First-principles data

one aluminum atom on an unsupported 1T-phase PtS2 monolayer with one sulfur vacancy on the upper side, binding site reached from above, in-plane periodic sheet, 47 atoms per cell excluding the adatom
functional: r2SCAN+rVV10
highest filled level relative to the vacuum (on the atom's side): -5.75 eV
lowest empty level relative to the vacuum (on the atom's side): -5.65 eV

gas-phase reaction Si(CH3)3(OCH3) + Si(NH2)(OSiH3)3 → Si(CH3)3(NHSi(OSiH3)3) + CH3OH, second reactant: a molecular model of an amino group on oxide; surface modeled: silicon oxynitride
functional: PW6B95-D3(BJ)//ωB97X-D3(BJ)
remark: not checked against measurements
activation enthalpy at 298 K (from separated reactants, singlet path): 126.3 kJ/mol

fluorinated anatase TiO2(001), with 4.7 terminal F per nm², surface Ti atom (bonded to 5 O; 1.6 Å below the surface's top heavy atom; one of 3 alike)
functional: r2SCAN+rVV10
remark: the real surface's full reconstruction is left out
shortest bond length Ti-O: 1.82 Å
longest bond length Ti-O: 1.92 Å

BHF2 on Ru(0001)
functional: rev-vdW-DF2
remark: this method missed its lab check
adsorption energy (negative if bound): -0.98 eV
formation energy (against HF(g), BH3(g) and H2(g)): -3.93 eV

gas-phase dissociation HfCl4(SMe2) → HfCl4 + Me2S
functional: PBE0-D3(BJ)//ωB97X-D3(BJ)
remark: not checked against measurements
bond dissociation energy at 0 K: 0.81 eV

RhAl (rhodium aluminide) (space group Pm-3m), suspended (110)-oriented film, 4 nm in thickness,, number of atomic layers: 19, T: 300 K, transport axis: [001]
functional: PBEsol on rescaled r2SCAN geometries
remark: not checked against measurements
ballistic conductance per width: 25.0 G₀/nm
ballistic conductance per cross-sectional area: 0.486 ×10¹⁵ S/m²
ratio to the bulk's ballistic conductance per area: 1.01
ratio to the bulk's conductivity (at the same constant relaxation time): 0.871

otherwise hydrogen-terminated 4H-SiC(0001) surface with steps one bilayer high, reaction SiH2(g) + CH3* → CH2(SiH3)* (insertion in a surface bond) at a surface C atom at a step's edge, with an H-terminated C neighbour, 2.62 nm² supercell
functional: HSE06-D3(BJ)//r2SCAN+rVV10
remark: not checked against measurements; a structure isn't fully relaxed
transition-state energy (relative to the separated reactants): 0.36 eV

Ir(111) slab with a p(2×2) array of O adatoms in threefold fcc positions (¼ monolayer), surface Ir atom (bonded to H and 9 Ir; 1.2 Å below the adsorbate-free surface's top heavy atom) beside reacted HCHO (split into CHO (on Ir and O) and H (on Ir)), adsorption density 0.98 nm⁻²
functional: r2SCAN ΔSCF on r2SCAN+rVV10 geometries
remark: other products may be lower
core-level Ir 4f7/2 binding energy (from the Fermi level, calibrated to one measured line): 60.69 eV
core-level Ir 4f7/2 binding-energy shift (relative to the substrate's own line): -0.12 eV
initial-state part of the Ir 4f7/2 shift (relative to the substrate's own line): -0.30 eV
final-state (screening) part of the Ir 4f7/2 shift (relative to the substrate's own line): 0.18 eV

gas-phase oxidative-addition reaction [Ir(acac)(CO)] + CH4 → [IrH(acac)(CH3)(CO)], acac: acetylacetonate
functional: PW6B95-D3(BJ)//ωB97X-D3(BJ)
remark: the same calculation in ωB97M-V missed its lab check on transition metals' reaction enthalpies
reaction enthalpy at 298 K: -105.5 kJ/mol

gold cluster (n = 5) on a monolayer WS2 support, most favorable adsorption geometry found, cluster unreacted with the surface
functional: PBEsol
remark: the same calculation in r2SCAN+rVV10 missed its lab check
binding energy per atom against isolated adatoms (positive if bound): 1.42 eV
energy to detach one atom as an isolated adatom: 1.51 eV
energy per atom relative to the bulk metal: 1.41 eV
binding energy per atom against free atoms (positive if bound): 2.32 eV
energy to split into adsorbed clusters of 3 and 2 atoms: 1.54 eV

gallium zinc oxide (amorphous, 1 Ga per 2 Zn), O atom (bonded to 2 Ga and 2 Zn; 3.33 Å from the defect) at an O vacancy (charge 0; the missing O was bonded to 1 Ga and 2 Zn; nearest metals Zn at 1.4 Å, Ga at 1.5 Å, Zn at 2.2 Å, Ga at 3.2 Å and Ga at 3.5 Å)
functional: r2SCAN
remark: such values missed their lab check; a learned potential made the glass
quadrupole coupling C_Q of ¹⁷O: 3.68 MHz
field-gradient asymmetry η: 0.36

La3 Sb5 Ti1 (space group P63/mcm), after r2SCAN structural relaxation
functional: PBEsol
remark: without dispersion, so weakly bound layers or chains may lie too far apart
mean Fermi velocity: 6.21 ×10⁵ m/s

amorphous In-Ga-Zn oxide (In:Ga:Zn = 1:1:2), O atom (bonded to 1 Ga and 2 Zn at 1.83 to 1.93 Å), defect-free, quenched sample 4
functional: r2SCAN
remark: such values missed their lab check; a learned potential made the glass
quadrupole coupling C_Q of ¹⁷O: 5.24 MHz
field-gradient asymmetry η: 0.36

β-Si3N4(0001) (6.0 NH2 nm⁻², 6.0 NH nm⁻²) covered with 4.0 nm⁻² of adsorbed HCl, cell area 1.50 nm²
functional: RPBE//r2SCAN+rVV10
shift of the vacuum level from the unmodified surface (against the potential deep in the slab): 1.92 eV

amorphous In-Ga-Zn-O (In:Ga:Zn = 2:2:1), O atom (bonded to 1 In, 1 Ga and 1 Zn; 3.06 Å from the defect) at interstitial H (charge -1; as H on metal; nearest metals In at 1.7 Å, Ga at 2.5 Å, Ga at 2.6 Å, Zn at 3.2 Å and Ga at 3.3 Å)
functional: LAK on r2SCAN geometries
remark: such values missed their lab check; a learned potential made the glass; usually not the lowest form at this charge; includes a lasting rearrangement of the glass; the sign means little, as η is near 1
quadrupole coupling C_Q of ¹⁷O: -3.08 MHz

vacancy-compensated La-doped Pca2₁ Hf0.5Zr0.5O2, La on 12.5% of cation sites and vacancies on 3.12% of O sites, (111) film, +2% biaxial strain, Hf14Zr14La4O62 SQS cell, single domain, axis 1 = long axis, axis 3 ∥ P (fluorite reference)
functional: PBEsol
remark: not checked against measurements; the polar phase is strongly distorted
piezoelectric constant d33,f of a clamped film (along its normal): 0.28 pm/V

Pt3 Si1 (space group C2/m)
functional: optB88-vdW//rev-vdW-DF2
harmonic enthalpy of formation at 298 K: -0.465 eV/atom

CoSi2 (cobalt disilicide) (space group Fm-3m), randomly distributed O interstitials, 5.8 defects per 100 lattice sites
functional: r2SCAN on PBEsol geometries
remark: not fully relaxed
rough share of the projected density of states at the Fermi level (on Co): 77 %
rough share of the projected density of states at the Fermi level (on Si): 21 %
rough share of the projected density of states at the Fermi level (on O): 2 %

reaction Ni(PF3)* → Ni* + PF3* on Ni-terminated δ-Ni2Si(100) (axes b < a < c)
functional: harmonic transition-state theory on r2SCAN+rVV10//rev-vdW-DF2
remark: the same calculation in rev-vdW-DF2 missed its lab check on barriers
log10 of the forward rate constant in s⁻¹ (200 °C): 5.7
log10 of the forward rate constant in s⁻¹ (300 °C): 7.0
log10 of the forward rate constant in s⁻¹ (400 °C): 7.8
log10 of the backward rate constant in s⁻¹ (300 °C, per site at unit coverages): 7.0

Mo(110) with 3.6 Cl per nm² on its terrace, etch step *MoCl3 + *Cl → MoCl4(g) (the Mo is an adatom, and takes Cl from the terrace), 1.12 nm² cell
functional: transition-state theory on r2SCAN+rVV10
remark: not checked against measurements; the products lie above the transition state
log10 of the rate constant of crossing the barrier in s⁻¹ (25 °C): 2.4
log10 of the rate constant of crossing the barrier in s⁻¹ (250 °C): 7.1
log10 of the rate constant of crossing the barrier in s⁻¹ (600 °C): 9.6

hydroxylated α-cristobalite SiO2(101) (single silanols, 4.9 OH/nm²), C atom (in C4H9AlO; bonded to H, O and 2 C) of the adsorbed product of the step O-AlMe(OiPr)* + H → O-Al(OiPr)(CH2)* + H2 (earlier: AlMe2(OiPr) monomer binds at O-H and loses Me as CH4), adsorption density 0.61 nm⁻²
functional: PBEsol ΔSCF on r2SCAN+rVV10 geometries
remark: its lab check passed, but had no case like this; the product may have lower forms
core-level C 1s binding energy (from the vacuum level of the adsorbate-free surface, calibrated to one measured line): 291.78 eV

Cu2O(100) slab with 5.6 bridge-bonded OH per nm² (native Cu oxide model), reaction O-H* + AlMe2(OiPr) → O-AlMe2* + iPrOH (AlMe2(OiPr) = isopropoxodimethylaluminium), in-plane cell area 1.43 nm², pressure of the gas 10 Pa
functional: transition-state theory on r2SCAN+rVV10
remark: not checked against measurements
Arrhenius activation energy of desorption of the gaseous product (250 °C): 1.14 eV
log10 of the prefactor of desorption of the gaseous product in s⁻¹ (250 °C): 17.4
log10 of the rate constant of desorption of the gaseous product in s⁻¹ (250 °C): 6.4

isolated He⁰–Ga⁰ atom pair, lowest-energy spin-unrestricted solution found
functional: scalar-relativistic r2SCAN
expectation value of S² (1.3 Å apart): 0.76
expectation value of S² (1.4 Å apart): 0.76
expectation value of S² (1.5 Å apart): 0.76
expectation value of S² (1.6 Å apart): 0.76
expectation value of S² (1.8 Å apart): 0.76
expectation value of S² (2 Å apart): 0.76

diffusion of the Al vacancy along the metastable form of the coincidence interface of NiAl(110) with N-terminated wurtzite AlN(000-1), periodic interface cell with 8:11 surface cells, 12.4° between the lattices, AlN strain 3.7% × -2.7%
functional: PBEsol
remark: the same calculation in r2SCAN missed its lab check; an idealized interface; the clean interface may be only metastable
segregation energy from the same defect in bulk NiAl (negative if bound): -1.34 eV

amorphous InGaZnO4 generated with a cooling rate of 3 K/ps, O atom (bonded to 2 Ga and 1 Zn at 1.85 to 2.07 Å), quenched sample no. 8, free of defects
functional: r2SCAN
remark: such values missed their lab check; a learned potential made the glass; the sign means little, as η is near 1
quadrupole coupling C_Q of ¹⁷O: 2.55 MHz
field-gradient asymmetry η: 0.90

transfer of one H atom from adsorbed cyclo[C(CHCH2)CCCHCH] to the surface, giving cyclo[C(CHCH)CCCHCH]*, on the silicon-terminated (111) facet of NiSi2
functional: rev-vdW-DF2
remark: this method missed its lab check
activation barrier from the adsorbed reactant: 1.24 eV

diamond (carbon), substitutional Pd dopant, charge state +1, 1 unpaired electron, free-carrier scattering neglected, defect concentration 1 × 10²⁰ cm⁻³
functional: HSE06 (partly with r2SCAN force constants) + T-matrix and Boltzmann transport
remark: the same calculation in r2SCAN missed its lab check on dopants that give free carriers; leaves out scattering by the defect's spin or reorientation; rough, as its spin state depends on the k-points
lattice thermal conductivity at 300 K (with only the defect's mass change): 582 W/(m K)
lattice thermal conductivity at 300 K (with only the defect's force-constant change): 546 W/(m K)

Y-doped rocksalt Al0.75Sc0.25N with 16.7% of the cation sites substituted, zero stress, one Al28Sc12Y8N48 special quasirandom structure (SQS)
functional: HSE06 on r2SCAN+rVV10 geometries
remark: not checked against measurements
highest filled level relative to the wurtzite phase's (aligned at the anions): 0.97 eV
lowest empty level relative to the wurtzite phase's (aligned at the anions): -1.18 eV

gas-phase reaction MoO2Br2 + SiH(OSiH3)3 → Mo(OSi(OSiH3)3)(OH)Br2, second reactant: a molecular model of a hydride; surface modeled: silica
functional: ωB97X-D3(BJ)
remark: the new group bends back onto the metal, which a surface may not allow
Hirshfeld charge on the Mo in the product: 0.67 e
Hirshfeld charge on the Si at the reaction site in the product: 0.60 e

wurtzite-structure GaN with 25% of its cation sites occupied by Sc, film orientation (0001), biaxial strain -1%, one Ga36Sc12N48 SQS, switching path: uniform, via layered hexagonal
functional: PBEsol
spontaneous polarization (half the charge switched along c): 126.2 μC/cm²

gas-phase reaction Zn(tBu)2 → ZnH(tBu) + Me2C=CH2
functional: transition-state theory on CCSD(T)//PBE0-D3(BJ)
remark: not checked against measurements
log10 of the high-pressure rate constant in s⁻¹ (200 °C): -7.3
log10 of the high-pressure rate constant in s⁻¹ (300 °C): -3.6
log10 of the high-pressure rate constant in s⁻¹ (400 °C): -0.9

an isolated pair of neutral Ga and Ba atoms, lowest electronic state found, relative to the separate atoms
functional: scalar-relativistic ωB97M-V
remark: not checked against measurements
interaction energy (2.2 Å apart): 2.195 eV
interaction energy (2.4 Å apart): 0.855 eV
interaction energy (2.6 Å apart): 0.063 eV